DFT results

Q: What does MACE-MPA-0+D3(BJ) (machine-learned potential) give for rutile tin(IV) oxide(100) (thickness t = 9.7 Å)?
A: The surface energy σ is 1.5 J m-2.

Task: estimate the PBEsol result for PdPTe(010) (space group Cm) (thickness t = 9.1 Å) (remark: doubtful: it includes the strain energy of another functional's geometry).
Answer: surface energy σ 0.8 J m-2

Task: estimate the PBEsol result for the (11-20) surface of MgZnO2 (space group P3m1) (6.5 Å film).
Answer: surface energy σ 1.2 J m-2

Task: estimate the PET-OMat-S (machine-learned potential) result for PdBiSb(001) (space group P-1) (thickness t = 6.3 Å).
Answer: surface energy σ 0.2 J m-2

Task: estimate the SevenNet-0 (machine-learned potential) result for the (001) surface of Mg2Cd (space group Cmcm) (10.1 Å film).
Answer: surface energy σ 0.5 J m-2

Task: estimate the PBEsol+D3 result for phenacite-type trigermanium tetranitride(0001) (thickness t = 7.7 Å) (remark: doubtful: it includes the strain energy of another functional's geometry).
Answer: surface energy σ 2.4 J m-2

Q: What does PET-OMAD-S (machine-learned potential) give for the (100) surface of GaAl5 (space group C2/m) (12.0 Å film)?
A: The surface energy σ is 1.1 J m-2.

Q: What does PBE+D3(BJ) give for wurtzite gallium monoarsenide(10-10) (space group P6₃mc) (thickness t = 13.9 Å) (remark: doubtful: it includes the strain energy of another functional's geometry)?
A: The surface energy σ is 0.7 J m-2.
Experiment gives GaAs (zinc-blende, F-43m) a surface energy of 0.86 J/m² ((110) face).

Q: What does WC give for 1T-palladium ditelluride(10-10) (thickness t = 17.7 Å) (remark: doubtful: it includes the strain energy of another functional's geometry)?
A: The surface energy σ is 0.6 J m-2.

Task: estimate the PBEsol result for LaMnSi₂(001) (space group Cmcm) (thickness t = 6.0 Å).
Answer: surface energy σ 1.6 J m-2

Task: estimate the r2SCAN result for the (001) surface of Zr (zirconium) (space group Fm-3m) (thickness t = 11.2 Å).
Answer: surface energy σ 1.5 J m-2
Experimentally, Zr (α (hcp), P63/mmc) has a mean surface energy of 1.9 J/m².

Task: estimate the PET-OMat-S (machine-learned potential) result for zinc-blende cadmium monosulfide(110) (space group F-43m) (thickness t = 12.5 Å).
Answer: surface energy σ 0.4 J m-2